With GGA-PBEsol, we obtain for Au3 Co3 Sn2 (R-3m, no. 166) (constrained to the Co3Cu3Sn2 lattice) a magnetic moment of 0.11 μB per atom. With MS2, we obtain for hexagonal CrTe (remark: not the ground state) a magnetic moment of 0.00 μB per atom. Measurements on it find a saturation moment per atom of 1.2 μB (hexagonal pyrrhotite structure, 0 K). Calculations on La2FeGaO6 (P4/mmm) with GGA-PBEsol (remark: doubtful) yield a magnetic moment of 0.25 μB per atom. With GGA-PBEsol, we obtain for Co1 Fe1 Mn2 (P4/mmm, no. 123) (under uniaxial strain of +2% in the [001] direction) a magnetic moment of 1.75 μB per atom.